* Ir₃Si (I4/mcm), Sc_Ir (13-fold site), 1 in 24: PBEsol substitution energy E_sub -1.1 eV
* Ti₂Mo₅ (R3̄m), Pb_Mo (site 2 of 3), 1 in 20: SevenNet-0 (machine-learned potential) substitution energy E_sub 1.9 eV
* TiSn4S5Se5 (P3m1), P substituting for Se (site 3 of 5), 1 in 15: HSE06+D3(BJ) substitution energy E_sub 2.2 eV
* NaBeAs (P6₃/mmc), Pb_Na, 1 in 8: r²SCAN substitution energy E_sub 2.2 eV